Simulation summary

Formula  Space group  Theory  Result
BiCoIrO6  P42nm  r2SCAN+U  energy separation to the next valence band of the same spin 0.00 eV
AsPSe2Y4  P2/m  r²SCAN  absorption cross section per unit volume of a small sphere in water from 400 to 700 nm 8.6 μm²/μm³; absorption cross section per unit volume of a small sphere in water from 700 to 1350 nm 26 μm²/μm³
melilite-type Ba2CdGe2O7  -  r²SCAN  principal EFG component Vzz at the Ba site -10.8 ×10²¹ V/m²; Ba-site field-gradient asymmetry parameter 0.24; size of the Ba NMR quadrupolar coupling CQ 61.7 MHz; Ba NQR frequency ν_NQR (highest line) 31.1 MHz; principal EFG component Vzz at the Cd site 6.83 ×10²¹ V/m²; Cd-site field-gradient asymmetry parameter 0.00
Cr2CuO8Sr  P-1  r2SCAN+U  theoretical smallest valence-to-conduction band separation at the same k-point 1.90 eV